Simulation summary

Compound  Symmetry  System  Functional  Remark  Result
BN  -  recoiling N atom, hexagonal BN structure, bonded to 3 B, 192-atom cell at 0 K, at r2SCAN+rVV10's lattice, kicked along [1 -0.27 -0.73 -0.74], 64° from pointing at a bonded neighbour, on a line that passes 0.7 Å from the B atom 4.0 Å ahead  r2SCAN molecular dynamics  -  maximum PKA displacement at a recoil energy of 29.7 eV 3.15 Å
gas-phase dissociative ionization e⁻ + Nb(SiMe3)F4 → Nb(SiMe3)F3⁺ (rearranged) + F + 2 e⁻  -  -  r2SCAN-D4//ωB97X-D3(BJ)  not checked against measurements; a ground state's spin is unsure  thermodynamic energy threshold E_thr at 0 K 12.68 eV
the reaction Mo(C6H6)2(g) + 4 SiHCl3(g) → MoSi2(s) + 2 C6H6(g) + 2 SiCl4(g) + 4 HCl(g)  -  -  RPBE//rev-vdW-DF2  this method missed its lab check, putting depositions too far uphill  ΔE_elec of reaction -0.17 eV
amorphous In-Ga-Zn oxide (In:Ga:Zn = 4:1:1)  -  O atom (neighbours Ga at 1.81 Å (which has 4 O), Zn at 1.96 Å (4 O), In at 2.11 Å (6 O)), defect-free, quenched sample 7, rearranged to a lower form, 1 eV broadening, energy scale calibrated to ZnO's measured peak  r2SCAN with half a core hole  not checked against measurements; a learned potential made the glass  O K-edge peak absorption cross section (single peak) 1.17 Mb
CH3NCH* → CH3N* + CH* on Al-terminated Ni2Al3(10-11)  -  -  harmonic transition-state theory on RPBE//rev-vdW-DF2  -  log10 k_fwd (s⁻¹) at 200 °C -0.7; log10 k_fwd (s⁻¹) at 300 °C 1.9; log10 k_fwd (s⁻¹) at 400 °C 3.8; log10 kb (s⁻¹ per site, unit coverages) at 300 °C -9.3
amorphous Ga-Zn oxide (Ga:Zn = 2:1)  -  Ga atom (bonded to 4 O; 3.70 Å from the defect) at an O vacancy holding one H (charge +1; as H on metal; the missing O was bonded to 2 Ga and 1 Zn; nearest metals Ga at 2.1 Å, Zn at 2.4 Å, Ga at 2.5 Å, Ga at 2.6 Å and Zn at 3.2 Å)  LAK on r2SCAN geometries  such values missed their lab check; a learned potential made the glass; the sign means little, as η is near 1  ⁷¹Ga QCC (C_Q) 11.3 MHz
fluorine-terminated m-HfO2(001) with a bridging F density of 7.6 nm⁻²  -  surface Hf atom (bonded to 4 O and 2 F, and to F of the adsorbate; 1.0 Å below the adsorbate-free surface's top heavy atom) beside reacted MoF6 (split into F5Mo (on Hf and O) and F (on Hf)), surface coverage 0.95 nm⁻²  r2SCAN ΔSCF on r2SCAN+rVV10 geometries  its lab check passed, but had no case like this; one of several forms of this termination; the surface is metastable, as it has a lower form; its calibration, in a metal, may not carry over; other products may be lower; less sure for a transition metal in a compound  Hf 4f7/2 BE (vs. E_vac of the adsorbate-free surface, one-point calibration to experiment) 22.72 eV
V_Ga close to the coherent Al0.25Ga0.75N/GaN(0001) heterointerface, Al0.25Ga0.75N strained to GaN  -  4.2 Å deep on the Al0.25Ga0.75N side of interface 1 with Ga-polar (0001) GaN, 4 N neighbours  HSE06  one site in one model; this method missed its lab check  defect transition level above the valence band of GaN for charge 0 → -1, without lattice relaxation after the transition 2.00 eV; energy gained by relaxing the defect in charge state -1 from the geometry of charge state 0 0.59 eV; defect transition level above the valence band of GaN for charge -1 → 0, without lattice relaxation after the transition 0.87 eV; energy gained by relaxing the defect in charge state 0 from the geometry of charge state -1 0.54 eV; mass-weighted displacement ΔQ between charge states 0 and -1 2.0 amu^½ Å
Si DB backed by three N atoms near the interface of Si3N4 with the polar faces of Al0.25Ga0.75N  -  1.0 Å into the amorphous Si3N4 from interface 2, the N face, (000-1), of Al0.25Ga0.75N against Si3N4, total charge 0, reaction: Si-H + HCl → Si-Cl + H2  r2SCAN + harmonic transition-state theory  one path at one site in one model; only H's modes are counted; no tunnelling; not checked against measurements  kH/kD for the forward reaction at 125 °C 1.6; kH/kD for the forward reaction at 400 °C 1.4; kr,H/kr,D at 125 °C 2.0; kr,H/kr,D at 400 °C 1.8
hydroxylated m-ZrO2(001) slab with 7.5 bridge-bonded OH per nm² of surface  -  N atom (in C6H16HfN2; bonded to 2 C and Hf) of the adsorbed product of the step O-H* + O-Hf(NEtMe)3* → (O)2Hf(NEtMe)2* + HNEtMe (earlier: Hf(NEtMe)4 binds at O-H and loses NEtMe as HNEtMe), surface coverage 0.93 nm⁻²  PBEsol ΔSCF on r2SCAN+rVV10 geometries  its lab check passed, but had no case like this; the product may have lower forms  N 1s BE (vs. E_vac of the adsorbate-free surface, one-point calibration to experiment) 402.73 eV
hexagonal ruthenium  #194  cleavage through a sheet of Cu on Ru sites in the (0001) plane, Γ_Cu = 15.79 nm⁻² (1 per primitive 2D cell), cell charge q = 0, cleaved between atomic planes spaced by 2.13 Å  RPBE on rescaled r2SCAN geometries  not checked against measurements  change in rigid work of separation per Cu atom relative to the pure crystal -0.79 eV; peak cohesive stress in unrelaxed cleavage, approximated by the stress at r2SCAN's peak-stress opening 21.6 GPa; relative shift of the maximum traction from the pure-crystal value, estimated at the opening of maximum traction in r2SCAN -36.8 %
amorphous Si3N4 with F and NH surface densities of 4.3 and 4.3 nm⁻², respectively  -  etch step (*N)2(*NH)SiF + H2O(g) → (*N)2SiF(OH)···*NH2 (H2O adding across the Si-N back bond (to *NH)), Si bound before reaction to one F (1.59 Å) and three N (1.69, 1.80 and 1.84 Å), 1.16 nm² in-plane cell  rev-vdW-DF2//r2SCAN+rVV10  r2SCAN+rVV10 missed its lab check on barriers; its edge-sharing tetrahedra may be unusually reactive; one patch of a glass that a learned potential made; one site of one small amorphous model; other bonds change too; the surface is metastable, as it has a lower form  Ea,rev 3.66 eV